We ran r2SCAN+rVV10 on the cubic VN(100)/trigonal SrMg₂Sb₂(0001) interface (remark: this method failed a lab check: work of separation) and found that its work of separation is 0.791 J/m².